interstitial F at the TiGe2(010)/Ge(001) interface, 1.24×10¹⁴ per cm² | HSE (remark: another sort of site lies lower; the contact is strongly strained; an idealized interface; the same calculation in r2SCAN failed its lab check) | segregation energy (from the interior of Ge): -1.61 eV | segregation energy (from the interior of TiGe2): -1.59 eV | partition energy (inside TiGe2 less inside Ge): -0.02 eV
film of C2/m As2Te3(100) on P63/m Ba4Ta2O9(0001) | r2SCAN+rVV10 | work of separation: 0.47 J/m² | shortest distance across: 2.64 Å | interface dipole: 1.86 eV
R-3m Tl2O(0001)/P63mc InN(0001)A stack | r2SCAN+rVV10 with HSE06 band edges | valence offset (film less substrate): 0.33 eV | conduction offset (film less substrate): 0.61 eV
film of R-3c InF3(01-12) on P-3m1 MgAl2C2(0001) | r2SCAN+rVV10 | work of separation: 1.29 J/m² | shortest distance across: 1.83 Å | interface dipole: 0.44 eV
film of Pm-3m ScPd3(110) on F-43m CdS(110) | r2SCAN+rVV10 | shortest distance across: 2.46 Å | interface dipole: -0.96 eV
GaP0.4375As0.5625/AlAs heterostructure grown on GaAs(001) | HSE06+SOC | electron barrier from the first layer into the second: -0.158 eV | hole barrier from the first layer into the second: 0.457 eV | calculated first layer's gap: 1.672 eV | calculated second layer's gap: 1.971 eV
Pm-3m Ni3Si(100) on I-42m Cu2WS4(001) | r2SCAN+rVV10 (remark: this method failed a lab check: work of separation) | work of separation: 2.01 J/m²
CoSi2(110) contact to Si(110) with boron substituted for silicon at the interface, 0.8×10¹⁴ per cm² | r²SCAN (remark: another sort of site lies lower; the Fermi level reaches a band edge; an idealized interface; this method failed its lab check) | shift of the electron barrier (doped less clean): 0.22 eV